DFT results

DFT-r2SCAN run on BaYbSi4N7 [P63mc] finished: effective mass of electrons = 9.20 mₑ